Calculated properties

Formula  Space group  Case  Method  Remark  Result
FePdAl2  P4/mmm  -  r²SCAN  doubtful: it includes the strain energy of another functional's geometry  E_form -0.6 eV atom⁻¹
Sb4STe5  C2/m  atomically thin sheet, 2L  PBEsol+D3(BJ)  -  E_vac − E_VBM 4.6 eV
Cu2FeSiS4  Pmn21  B substituting for Si, 1 out of 4  HSE06  -  calculated E_gap (HOMO-LUMO) 0.904 eV; total magnetic moment per cell 17 μ_B; largest on-site spin moment 3.811 μ_B
BaLaTe2(10-10) surface  R-3m  4.0 Å slab  HSE06  -  N(E) within ~0.2 eV of E_F 0.574 states/eV per atom
D019 WIr3  P63/mmc  Ru substituting for Ir, 1 out of 18  PBEsol  -  energy of substitution 0.0 eV
UPTe  I4/mmm  Se substituting for P, 1 out of 10  PBEsol  -  energy of substitution -0.1 eV
Hf3ZrS7Se  P3m1  -  r2SCAN+D3(BJ)  -  lattice parameter along the a axis 3.655 Å; lattice parameter c 23.64 Å
Pd2Au8Ag(100) surface  C2/m  14.0 Å slab  PBEsol  -  E_surf 1.6 J/m2
Y2Pd2Ga3  C2/m  neutral Pd-on-Y antisite, 28-atom cell, from the pure elements  HSE06  doubtful: it includes the strain energy of another functional's geometry  defect formation energy 1.1 eV
La2MnNiO6  P21/c  neutral O vacancy (site 1 of 3), 40-atom cell  HSE06  -  maximum change in position of a host atom 0.128 Å
WRh3  P63/mmc  Sn substituting for W, x_Sn = 25%  r²SCAN  -  N(E) within ~0.4 eV of E_F 0.729 states/eV per atom
BaAg2SiSe2Te2  C2  -  MN12-SX  -  calculated width of the largest electronic gap close to E_F 1.185 eV; calculated E_gap (HOMO-LUMO) 1.185 eV
Na2PdS2  Cmc21  Ca substituting for Na (7-fold site), 1 out of 12  AM05  doubtful: it includes the strain energy of another functional's geometry  energy of substitution -1.2 eV
K2PdF6  P-3m1  Cu substituting for Pd, 1 out of 6  r2SCAN+rVV10  -  total magnetic moment per cell 1.058 μ_B; largest on-site spin moment 0.727 μ_B
CaCuO2(110) surface  Cmmm  18.9 Å slab  AM05  doubtful: it includes the strain energy of another functional's geometry  E_surf 1.2 J/m2
Eu2CN2Cl2(100) surface  C2/m  9.4 Å slab  r²SCAN  -  E_surf 0.8 J/m2
Ti2N2S  Cmc21  -  optPBE-vdW  doubtful: it includes the strain energy of another functional's geometry  E_form -1.4 eV atom⁻¹
CsCNSe(010) surface  Pnma  6.3 Å slab  r²SCAN  -  electron affinity 1.1 eV
Ti3GaO  Cmcm  -  HSE12  -  N(E) within ~0.4 eV of E_F 0.422 states/eV per atom
CuAu-type LiBi  -  Sn substituting for Bi, 1 out of 16  r²SCAN  -  N(E) within ~0.4 eV of E_F 0.332 states/eV per atom
Ti2Pt9Ge  P4/mmm  Au substituting for Pt (site 1 of 4), 1 out of 18  r2SCAN+rVV10  -  N(E) within ~0.4 eV of E_F 0.534 states/eV per atom
SrMg4AgZn2  R-3m  neutral Zn interstitial, 32-atom simulation cell, with respect to the elemental phases  BLYP  doubtful: it includes the strain energy of another functional's geometry  defect formation energy -0.6 eV
Sc5Cu4Al(110) surface  P4/mmm  9.1 Å slab  PBEsol  -  E_surf 1.5 J/m2
Sr2ZrTiO6(100) surface  I4/m  11.2 Å slab  PBEsol  -  electron affinity 3.2 eV
YB4  P4/mbm  Zr substituting for Y, 1 in 8  SG4  -  N(E) within ~0.4 eV of E_F 0.117 states/eV per atom
LiNbO3-type ZnPbO3  R3c  neutral Pb vacancy, 40-atom cell, from the pure elements  PBEsol  -  defect formation energy 7.9 eV
CuIn4AlSe8  P-42m  -  evGW@r2SCAN  -  calculated width of the largest electronic gap close to E_F 0.914 eV; calculated E_gap (HOMO-LUMO) 0.914 eV
Ag4Zn2Al  Cmmm  Si substituting for Al, 1 out of 4  PET-OMAD-S (machine-learned potential)  -  energy of substitution 0.5 eV
NiCu4Al2(11-20) surface  R3m  6.6 Å slab  r2SCAN+rVV10  -  N(E) within ~0.2 eV of E_F 0.433 states/eV per atom
olivine-type CoPO4  -  Ni substituting for Co, x_Ni = 25%  HSE06  not the ground state  calculated width of the largest electronic gap close to E_F 1.776 eV; calculated E_gap (HOMO-LUMO) 1.776 eV
MgZn2NiO4  Cmmm  -  MACE-MPA-0 (machine-learned potential)  -  atomic volume 10 Å3/atom
Ag2SiSe3(100) surface  Cmc21  18.0 Å slab  HSE06  -  calculated bandgap 1.9 eV